When YCrPt6 (P4/mmm) is calculated with PET-OMat-S (machine-learned potential), the atomic volume is 16.3 A^3/atom.

We ran DFT (PBEsol) on MgReF6 (R-3) (at 10 GPa) and found that its calculated VBM–CBM gap is 1.48 eV.

We ran HSE06 hybrid DFT on Ru3PtAl4 (R-3m) and found that its average DOS within approximately ±0.2 eV of the Fermi level is 0.193 states/eV per atom.

We ran r2SCAN meta-GGA on ordered Si0.5Ge0.5 (Pnnm) (keeping the SiSn lattice) and found that its bulk modulus B0 is 20 GPa.

We ran HSE06 hybrid DFT on LiKPb2Cl6 (R3) (keeping the LiAgPb2Cl6 lattice) and found that its optical absorption threshold at 10 per micron is 4.722 eV, its reflectance at 589 nm is 12.16 %, its n at 589 nm is 2.071, its k (589 nm) is 0.000, its n at 193 nm is 2.507 and its k (193 nm) is 1.445.

When Pt5PbP (P4/mmm) (biaxially strained by +2.4% in the (110) plane, cell otherwise fixed) is calculated with PET-OMat-S (machine-learned potential), the energy relative to the unstrained structure is 21.54 meV/atom and the mean in-plane normal stress in the tension-positive convention is 8.079 GPa.

We ran DFT (PBEsol) on scheelite-type lutetium vanadate (biaxially strained by -3.6% in the (110) plane, cell otherwise fixed) and found that its energy relative to the unstrained structure is 35.70 meV/atom and its mean in-plane normal stress in the tension-positive convention is -14.56 GPa.

When Sr2Ca3Pt2 (C2/m) is calculated with DFT (PBEsol), the lowest zone-center optical phonon frequency (negative if imaginary) is 54.13 cm⁻¹.